optB86b-vdW predicts that a thin film exposing the (001) face of AuNi (thickness ≈ 14 Å, Pd substituted for the outermost Au) has a magnetic moment of 0.38 μB/atom.

HSE12s predicts that the tetragonal FeScSi (1 0 0) surface [#129] (thickness t = 7.8 Å) (remark: doubtful) has a work function of 3.81 eV.

rVV10 predicts that a free-standing 2D crystal of trigonal PtSn₂Se₆ [#162] (2 ML) has a cleavage energy of 0.39 J/m2.

MACE-MPA-0 (machine-learned potential) gives a neutral Ca antisite on the Al site (CaAl) (next to 5 Al, 2 Ca and 5 Ni) in orthorhombic Al₇Ni₅Ca [#44] (26-atom cell, μi = μi(pure element)) a formation energy of 2.37 eV.

HISS gives the tetragonal SnGaAu₄Sb₂ (1 0 0) surface [#139] (thickness t = 5.6 Å) a calculated band gap of 0.00 eV.

DFT-PBEsol predicts that the (100) surface of Mg2HgZnSe4 [I-42m] (8.9 Å film) has a surface energy of 0.80 J/m2.

optB88-vdW gives a neutral B interstitial defect (Bᵢ) in tetragonal TiHfGe [#139] (30-atom cell, μi = μi(pure element)) (remark: doubtful: it includes the strain energy of another functional's geometry) a formation energy of -0.41 eV.

HSE12s predicts that a thin film exposing the (010) face of Cr₂W₃V₃ (~8 Å thick ({110} of the parent tetragonal lattice), outermost V replaced by Ta) (remark: doubtful) has a density of states within about 0.2 eV of the Fermi level of 0.611 states/eV per atom.

BEEF-vdW gives the (100) surface of Na2PtTe2 [Cmc21] (7.8 Å film) an electron affinity of 3.60 eV.

DFT-PBEsol predicts that a substitutional B impurity at the Al site (BAl) in NiAs-type AlP [#194] (1 out of 18) has a substitution energy of 2.34 eV.

DFT-HSE06 predicts that a neutral Mo antisite on the Ru site (MoRu) (next to 6 Ru, 4 Ta and 4 W) in monoclinic Ru₅MoW₂Ta₂ [#10] (30-atom cell, μi = μi(pure element)) (remark: doubtful: it includes the strain energy of another functional's geometry) has a formation energy of 0.07 eV.

DFT-HSE06 predicts that a substitutional Te impurity at the Se site (TeSe) (site 3 of 4) in trigonal GeSb₄Se₇ [#164] (1 out of 28) (remark: doubtful: it includes the strain energy of another functional's geometry) has a substitution energy of 0.09 eV.